Formula; Method; Remark; Activation barrier from the separately adsorbed reactants [eV]
the reaction CHC* + O* → C2* + OH* on Co(0001); RPBE//rev-vdW-DF2; -; 1.52
the reaction BH3* + Cl* → BH2* + HCl* on Rh(111); rev-vdW-DF2; "this method missed its lab check; probably too high; only an estimate, as no saddle converged"; 1.58